r²SCAN run on Ba6IrPdAu2 [R3], 193Ir Mössbauer spectrum finished: δ(Ir) relative to metallic Ir = 3.02 mm/s
r²SCAN run on Ba3Mg4Si4 [Immm] finished: resistivity × MFP, worst axis = 624 ×10⁻¹⁶ Ω m²